At the GGA-PBEsol level, calcite calcium carbonate [R-3c] (-1.5% uniaxial strain parallel to [0001]) shows a calculated E_gap of 5.0 eV.
At the GGA-PBE level, AlNbRu2 [P4/mmm] shows a density of states N(E) averaged over approximately EF ± 0.2 eV of 0.179 states/eV per atom and an average band velocity magnitude at EF of 5.146 10⁵ m/s.